DFT results

Na5SbS4Cl2 in Amm2 by r2SCAN+rVV10 => hole mass (along b) 1.1 m_e, hole mass (along c) 2.9 m_e, hole mass (along a) 22 m_e
C10H28Cl2N2O2S2 in P-1 by r2SCAN+rVV10 => elastic constant (C11) 29.7 GPa, elastic constant (C12) 9.2 GPa, elastic constant (C13) 13.0 GPa, elastic constant (C22) 20.3 GPa, elastic constant (C23) 11.4 GPa, elastic constant (C33) 22.6 GPa